With HSE06 on r2SCAN geometries, we obtain for an O atom (bonded to 1 In and 2 Zn; 3.60 Å from the defect) at an O vacancy (charge 0; the missing O was bonded to 1 Ga and 3 Zn; nearest metals Ga at 1.6 Å, Zn at 1.7 Å, Zn at 2.5 Å, Zn at 2.6 Å and Zn at 3.7 Å) in amorphous InGaZnO4 of low density (5.24 g/cm³) (remark: such values missed their lab check; a learned potential made the glass) a ¹⁷O quadrupolar coupling constant C_Q of 3.95 MHz.